First-principles data

Task: estimate the evGW0@r²SCAN result for AuCl3 (#14).
Answer: calculated Eg (direct) 3.658 eV and median of the energy distribution of optical transitions 8.457 eV

Q: What does LC-ωPBE give for Li2CuSbS4 (#7)?
A: The calculated Eg (direct) is 7.189 eV.

Q: What does r²SCANh give for C8H6BrN (#2)?
A: The calculated Eg (direct) is 4.479 eV.

Task: estimate the LAK result for ordered Hg0.2Mg0.8Se0.4Te0.6 (#160) (uniaxial [11-20] strain of -1.6%).
Answer: calculated Eg (direct) 1.231 eV

Q: What does DSH give for C6H6N2O2Te (#2) (at a pressure of 1 GPa)?
A: The calculated Eg (direct) is 3.987 eV.

Q: What does TASK give for AgLi2AcBi2 (P-3m1)?
A: The calculated Eg (direct) is 1.274 eV.

Q: What does HISS give for AlAsSSe3 (P1) (+1.6% uniaxial strain along [010], other dimensions held)?
A: The calculated Eg (direct) is 2.638 eV, the strain energy is 0.728 meV atom⁻¹ and the uniaxial stress σ (positive in tension) is 0.533 GPa.

Q: What does WC give for RbAg3S2 (#12)?
A: The calculated Eg (direct) is 0.267 eV.

Task: estimate the GLLB-SC result for Ba2CdS3 (#62) (shear strain of +3.6% between the [100] and [001] directions).
Answer: calculated Eg (direct) 3.782 eV

Q: What does HSE06@PBE give for Ga2AlPAs2 (#44) (biaxially strained by -3% in the (010) plane, cell otherwise fixed)?
A: The calculated Eg (direct) is 1.942 eV.

Task: estimate the r²SCAN50 result for Rb2KCu3Bi2 (#166).
Answer: calculated Eg (direct) 3.863 eV

Task: estimate the mBJ result for ordered Ba0.5Sr0.5ZrO3 (#38) (biaxially strained by +2% in the (100) plane, cell otherwise fixed).
Answer: calculated Eg (direct) 4.627 eV

Task: estimate the r²SCAN+D4 result for C14H12O8S4 (#2).
Answer: calculated Eg (direct) 0.939 eV

Task: estimate the HSE06 result for BaAg2SnSe2Te2 (Fmm2).
Answer: calculated Eg (direct) 1.120 eV

Q: What does HSE06+D3 give for ordered In0.5Ga0.5S0.5Se0.5 (#160) (+1.6% biaxial strain parallel to (0001))?
A: The calculated Eg (direct) is 1.261 eV, the strain energy is 4.020 meV atom⁻¹ and the direction-averaged in-plane stress σip (positive for tension) is 1.603 GPa.

Q: What does HSE06 give for ordered MgHf0.5Zr0.5N2 (#10) (biaxially strained by +2% in the (001) plane, cell otherwise fixed)?
A: The calculated Eg (direct) is 2.132 eV, the reciprocal of the direction-averaged inverse hole effective mass is 0.471 m_0, the strain energy is 13.51 meV atom⁻¹ and the direction-averaged in-plane stress σip (positive for tension) is 9.179 GPa.